DFT-PBEsol gives SrCuP (No. 187) a second-order elastic constant C33 of 116.9 GPa, a second-order elastic constant C44 of 40.23 GPa, a ν_H of 0.231, an isotropic aggregate V_P of 5.284 km s⁻¹, a polycrystalline shear wave velocity of 3.127 km s⁻¹ and a Debye temperature Θ_D from the average sound velocity of 379.0 K.
DFT (LDA) gives MgCoNiIn (No. 216) an electronic DOS in a window of about ±0.4 eV centered on the Fermi energy of 0.626 states/eV per atom and a largest on-site spin moment of 0.000 μB.
v2-sregTM gives NiAuAg2 (No. 160) an electronic DOS in a window of about ±0.4 eV centered on the Fermi energy of 0.716 states/eV per atom, a near-E_F spin polarization of -39.89 % and a largest on-site spin moment of 0.410 μB.
r2SCAN+D4 gives MgSiAsP (No. 24) (superlattice, 1/1 stacking) an average electron effective mass of 0.34 m_e.
MACE-MPA-0 (machine-learned potential) predicts that Ti4Co (No. 87) has an enthalpy of formation of -0.2 eV/atom.
PET-MAD-S 1.6+D3(BJ) (machine-learned potential) predicts that Sr2MgZnP2F2 (No. 11) (superlattice, 2/2 stacking) has a cell volume per atom of 19 A^3/atom.
LAK gives ScTlCu2O4 (P-3m1) (1 + 1 superlattice) an electronic DOS in a window of about ±0.4 eV centered on the Fermi energy of 0.324 states/eV per atom.
M11-L predicts that BaAg2ZnSi (Imm2) has an electronic DOS in a window of about ±0.4 eV centered on the Fermi energy of 0.356 states/eV per atom.
SevenNet-l3i5 (machine-learned potential) gives ordered Hf1.5Zr1.5N (No. 148) (superlattice, 2/2 stacking) a cell volume per atom of 18 A^3/atom.
vdW-DF2 gives Cr2TiSe4 (No. 12) (remark: doubtful: it includes the strain energy of another functional's geometry) an enthalpy of formation of -0.7 eV/atom.
TPSS gives Ag4Au2InSn (P3m1) (2 + 2 superlattice) a cell volume per atom of 19 A^3/atom.
DFT (r2SCAN) gives Ti4Sn2CP (No. 164) (superlattice, 1/1 stacking) a cell volume per atom of 16 A^3/atom.
TPSS predicts that Ag2B (No. 194) has a computed VBM–CBM gap of 0.0 eV.
SevenNet-0+D3(BJ) (machine-learned potential) gives Rb2LaReN4 (No. 82) a cell volume per atom of 21 A^3/atom.
DFT-PBEsol gives Ti2In (No. 63) an enthalpy of formation of -0.2 eV/atom.
PET-OMat-S (machine-learned potential) gives ordered W0.5Mo0.5Rh (No. 123) an isotropic shear modulus μ (Hill approximation) of 140.9 GPa, a Young's modulus (Voigt–Reuss–Hill average) of 360.2 GPa, a second-order elastic constant C11 of 538.8 GPa, a second-order elastic constant C12 of 95.34 GPa, a second-order elastic constant C13 of 179.6 GPa and a second-order elastic constant C33 of 444.6 GPa.